{"formula": "α-cristobalite SiO₂(101) with a single-silanol density of 4.9 nm⁻²", "case": "band of the Si-O stretch of OH bonded to Si (mixed with the bend of OH bonded to Si; motion of the slab's own bonds; the lower in wavenumber of 2 such; 2 modes per cell) at the reacting site before the step O-SiMe3* + SiH2(NEt2)2 → O-SiH2(NEt2)* + SiMe3(NEt2) (earlier: SiMe3(NMe2) binds at O-H and loses NMe2 as HNMe2), simulation cell of 1.6 nm²", "xc": "r²SCAN+rVV10", "remark": "such values missed their lab check in r2SCAN+rVV10", "harmonic band position averaged over modes with intensities as weights [cm-1]": 902, "harmonic frequency with H replaced by D [cm-1]": 852}
{"formula": "2×1 reconstructed (001) surface of 3C-SiC covered with H", "case": "reaction SiCl2(g) + H* → SiHCl2* (insertion in a surface bond) at a surface Si atom, surface supercell of 1.52 nm²", "xc": "transition-state theory on ωB97M-V//r²SCAN+rVV10", "remark": "not checked against measurements", "log10(rate/s⁻¹) per free site from the gas at 1 Torr, 1100 °C": -0.1, "log10(rate/s⁻¹) per free site from the gas at 1 Torr, 1350 °C": 0.2, "log10(rate/s⁻¹) per free site from the gas at 1 Torr, 1600 °C": 0.5, "log₁₀ of the first-order rate constant for reaction from the adsorbed state, in s⁻¹, at 1100 °C": 9.0, "log₁₀ of the first-order rate constant for reaction from the adsorbed state, in s⁻¹, at 1350 °C": 9.5}
{"formula": "amorphous In-Ga oxide (In:Ga = 1:5)", "case": "Ga atom (bonded to 4 O; 2.39 Å from the defect) at interstitial H (charge +1; as a hydroxyl; nearest metals Ga at 2.4 Å, Ga at 2.5 Å, Ga at 2.6 Å, Ga at 2.8 Å and Ga at 3.1 Å)", "xc": "r2SCAN meta-GGA", "remark": "not checked against measurements; a learned potential made the glass; includes a lasting rearrangement of the glass; without the cell's charged background, about 0.2 eV higher per unit of positive charge; with the core hole its sign may differ", "initial-state chemical shift of the Ga 1s binding energy from its mean in the defect-free film [eV]": -0.24, "initial-state Ga 1s core-level shift (CLS) from the same atom's binding energy in the pristine structure [eV]": 0.08}
{"formula": "a-In–Ga–Zn–O with cation ratio In:Ga:Zn = 1:4:1", "case": "O atom (bonded to 3 Ga and 1 Zn; 2.42 Å from the defect) at interstitial H (charge -1; as H on metal; nearest metals Ga at 1.6 Å, Ga at 1.6 Å, Ga at 2.5 Å, Ga at 3.1 Å and Ga at 3.3 Å)", "xc": "HSE06 on r²SCAN geometries", "remark": "such values missed their lab check; a learned potential made the glass; usually not the lowest form at this charge; includes a lasting rearrangement of the glass; the sign means little, as η is near 1", "C_Q(¹⁷O) [MHz]": -2.36}
{"formula": "splitting of the silicon–hydrogen bond of Si(OSiH₃)(SiH₃)₂–H (a cluster mimicking the native oxide film on silicon) by NH₂O⁻ in water", "case": "3 added explicit waters, c(etchant) = 1 mol/L, along the associative path", "xc": "ωB97M-V/SMD//B3LYP-D4", "remark": "this method missed its lab check; the change with temperature is unreliable", "maximum Gibbs energy rise from the reactants or any minimum to a later transition state at 80 °C [kJ mol⁻¹]": 73.6, "log10 of the per-bond transition state theory rate in s⁻¹ at 80 °C in 1 M etchant": 2.0}
{"formula": "oxygen vacancy near the interface of germanium (001) with HfO₂", "case": "0.2 Å into the amorphous HfO2 from interface 2, the lower (001) face of Ge against HfO2, at a site bonded to 2 Ge + 1 Hf", "xc": "TASK", "remark": "one site in one model; one charge is only metastable; includes a wider rearrangement of the stack; the same calculation in HSE06 missed its lab check", "ε(0/-1) − E_VBM, Ge [eV]": 1.69, "ε(0/-2) − E_VBM, Ge [eV]": 1.18}
{"formula": "TiBr* → Ti* + Br* on Al-terminated Al₃Ti(110) with 5.7 Al(CH₃)/nm² precoverage", "case": "A = 1.4 nm²", "xc": "r²SCAN+rVV10//rev-vdW-DF2", "remark": "this method puts whole depositions too far uphill; the layer rearranges into a lower form than its reference; an adsorbed state may be short-lived; the layer has a lower arrangement that the search missed; the search may have missed a lower arrangement of the layer", "energy of reaction with all species adsorbed separately [eV]": 0.48}
{"formula": "otherwise H-terminated Ge(110)", "case": "band of the symmetric stretch of H bonded to B and Ge (one mode per cell) at the reacting site after the step B2H6(g) → BH3* + BH3(g) (at two bonded surface atoms (bare Ge and bare Ge)), simulation cell of 1.4 nm²", "xc": "r²SCAN+rVV10", "remark": "the product may have lower forms", "harmonic frequency ω [cm-1]": 1579, "harmonic frequency with H replaced by D [cm-1]": 1143}
{"formula": "alpha-Al₂O₃", "sg": "R3̄c", "case": "complex of C on the O site and Cl on the O site, charge 0, spin 1/2, about C1 symmetry, nucleus: Al with 5 O at 1.86 to 2.08 Å and 1 C at 1.90 Å, 1.9 Å from the atom with the most spin", "xc": "PBEsol on HSE06 geometries", "remark": "the isotropic part lacks core polarization", "²⁷Al Fermi contact coupling A_iso [MHz]": -14.0, "²⁷Al anisotropic hyperfine constant b (A∥ = a + 2b) [MHz]": 3.51}
{"formula": "SiO₂ on the (0001) and (000-1) surfaces of 4H-SiC", "case": "C atom (bonded to 1 C at 1.66 Å and 3 Si at 1.91 to 1.94 Å; bonded to the added C; 6.4 Å into the 4H-SiC from the interface at the Si face (0001) of 4H-SiC) at C on Si's site (charge 0; 5.8 Å into the 4H-SiC from the interface at the Si face (0001) of 4H-SiC) in a stack", "xc": "PBEsol ΔSCF on HSE06 geometries", "remark": "atoms' shifts narrowly missed their lab check; one small model of the interface", "C 1s chemical shift relative to the same atom in the absence of the defect [eV]": 0.63, "initial-state contribution to the C 1s core-level shift relative to the same atom without the defect [eV]": 0.74, "contribution of final-state screening to the carbon 1s XPS shift compared with the same atom without the defect [eV]": -0.11}
{"formula": "(100) LiF", "case": "ligand transfer F* + Si(CH3)3(OCH3) → OCH3* + SiF(CH3)3, which hands OCH3 to a top Li atom (originally bonded to 5 F), cell area 1.18 nm²", "xc": "rev-vdW-DF2//r²SCAN+rVV10", "remark": "r2SCAN+rVV10 missed its lab check on barriers; a lower path may exist; a surface atom is also pulled from its site; the product has a lower form", "maximum energy climb along the path through desorption, from any state to a later one [eV]": 2.85}
{"formula": "V2AlC", "sg": "P63/mmc", "case": "Ga on V's site", "xc": "r2SCAN meta-GGA", "remark": "not checked against measurements", "Ga impurity formation energy, referenced to bulk Ga and bulk V [eV]": 2.91}
{"formula": "HfZrO4", "sg": "Pc", "case": "Mg on Hf's site next to W on Hf's site, polar orthorhombic phase, Hf and Zr in alternate (001) planes, charge -1, spin 1/2, about C1 symmetry, nucleus: O with 2 Zr at 2.13 to 2.22 Å, 1 W at 2.15 Å and 1 Mg at 2.16 Å, 2.15 Å from the atom with the most spin", "xc": "r²SCAN on HSE06 geometries", "remark": "the sign means little, as η is near 1", "electric quadrupole interaction constant eQV_zz/h of O-17 [MHz]": -1.60}
{"formula": "Cu substitution for Ni at the (111) TB in MnP-type NiSi", "case": "lowest-energy site, one solute atom per 1.14 nm²", "xc": "r2SCAN meta-GGA", "smallest Cu-Si spacing around the Cu solute [Å]": 2.37, "smallest Cu-Ni spacing around the Cu solute [Å]": 2.58, "net Bader charge of the Cu solute [e]": -0.09, "Voronoi volume VV of solute Cu [Å^3]": 13.4}
{"formula": "Mg-for-Ru substitution at the coincidence-site-lattice interface of RuAl(110) with O-terminated α-quartz SiO₂(0001)", "case": "1 solute per 1.26 nm², 10:6 surface unit cell match, twist angle 0°, SiO₂ strain 1.1% and -1%", "xc": "DFT (PBEsol)", "remark": "the same calculation in r2SCAN missed its lab check; an idealized interface, with no sites tried inside the SiO2; the partner has distorted; the interface was relaxed in a higher electronic state; the conductor would break within itself first; the fracture surfaces are metastable; the bare oxygen-rich face may have a lower form", "free-surface minus interface segregation energy per solute atom (Rice-Wang, negative = embrittling), with the solute on the RuAl fracture surface [eV]": 1.92}
{"formula": "Sn(NMe2)4 adsorbed on bare Cu2O(111)", "case": "adsorbed without dissociation, 0.81/nm²", "xc": "ωB97M-V//r²SCAN+rVV10", "remark": "not checked against measurements", "adsorption energy, negative when adsorption is favourable [eV]": -3.86}
{"formula": "V_N near the HfO₂/GaN(0001) interface", "case": "0.9 Å inside GaN from its N-polar (0001̄) interface with HfO₂ (interface 2), bonded to 3 Ga and 1 Hf", "xc": "HSE06 hybrid DFT", "remark": "one site in one model; the defect moves or rebonds away from this site; includes a wider rearrangement of the stack; this method missed its lab check; includes rebonding", "offset ΔQ of the potential energy minima in the configuration coordinate diagram, +3/-1 [amu^½ Å]": 28.0}
{"formula": "an extra B atom in amorphous Ni55W45", "case": "relaxed from the largest voids, mean over sites", "xc": "r2SCAN meta-GGA", "remark": "a learned potential made the glass", "Bader effective charge of B at its stable site, positive for electron loss [e]": -0.69, "volume enclosed by the zero-flux surfaces around B at its equilibrium site [Å^3]": 8.1, "atomic magnetic moment of B at a local energy minimum [μB]": 0, "separation of the boron atom from its closest neighbor in the relaxed state [Å]": 2.00}
{"formula": "Ta(CH₃)₃ClF + HF → Ta(CH₃)₃F₂ + HCl (gas-phase protonolysis)", "xc": "CCSD(T)//ωB97X-D3(BJ)", "remark": "the same calculation in ωB97M-V missed its lab check on transition metals' reaction enthalpies", "ΔrH(298 K) [kJ mol⁻¹]": -30.1}
{"formula": "HCl* on CoSi₂(111) (Si-terminated) with 5.4 N per nm² pre-adsorbed", "case": "A = 1.12 nm²", "xc": "rev-vdW-DF2", "remark": "the surface itself rearranges; the layer rearranges into a lower form than its reference; an adsorbed state may be short-lived; only a state on top of the layer, and a chemisorbed one may have been missed; may include a further rebuilding of the surface; the layer is metastable", "adsorbate Cl–H bond length [Å]": 1.31}
{"formula": "TiN(111)/orthorhombic Hf₀.₅Zr₀.₅O₂/TiN(111) stack with 5.6 additional O atoms per nm²", "case": "Ti atom (bonded to 3 N at 2.01 to 2.09 Å, 2 O at 2.11 to 2.36 Å and 1 F at 2.56 Å; bonded to the added F; in the electrode's outer plane that the polarization points towards) at interstitial F (2.4 Å into the orthorhombic Hf0.5Zr0.5O2 from the electrode's outer plane that the polarization points towards) in a stack", "xc": "PBEsol ΔSCF on r²SCAN geometries", "remark": "atoms' shifts narrowly missed their lab check; one small model of the interface; the oxide has a head-to-head domain wall", "Ti 2p3/2 CEBE (zero at EF, scale calibrated to one measured line) [eV]": 455.35, "Ti 2p CLS vs. the average BE in the defect-free electrode interior [eV]": -0.25, "initial-state contribution to the Ti 2p core-level shift relative to the mean line position inside the electrode without the defect [eV]": -0.02, "Ti 2p final-state shift vs. the mean peak position in the electrode interior in the absence of the defect [eV]": -0.23}
{"formula": "aqueous species Ce(C₆H₆O₇)(H₂O)₅²⁺", "case": "square antiprismatic, singlet, ligand bound by 1 alcohol O and 2 carboxyl O, protonated at carboxyl O ×2; ligand, in any protonation state: citrate", "xc": "B3LYP-D4/C-PCM with no outer waters", "bond length from Ce to the ligand's alcohol O [Å]": 2.084, "shortest Ce–O bond distance to the ligand's carboxyl O [Å]": 2.294, "longest Ce–O(carboxyl) bond length [Å]": 2.552, "d_min(Ce–OH2) [Å]": 2.471, "Ce–H2O bond length (max) [Å]": 2.519}
{"formula": "TiF3 adsorbed on Si/Ti-terminated C54-TiSi2(131) (axes a < b < c)", "xc": "optB88-vdW//rev-vdW-DF2", "remark": "the same calculation in rev-vdW-DF2 missed its lab check", "surface binding energy of the adsorbate, Eb (negative if bound) [eV]": -3.97, "formation energy relative to Ti(s), HF(g) and H₂(g) [eV]": -7.43}
{"formula": "gaseous CoCp(CO)(thf)", "case": "name: carbonyl(cyclopentadienyl)(tetrahydrofuran)cobalt", "xc": "ωB97M-V//ωB97X-D3(BJ)", "remark": "not checked against measurements; a ground state's spin is unsure; spin-contaminated", "vertical ionization energy [eV]": 6.31, "electron affinity (adiabatic, anion in loosely held pieces) [eV]": 0.69}